As measured, HfS2 (P-3m1) has a band gap of 1.96 eV. GW (G₀W₀@PBE) gives 1T-hafnium disulphide (space group P-3m1) a theoretical electronic band gap of 1.9 eV.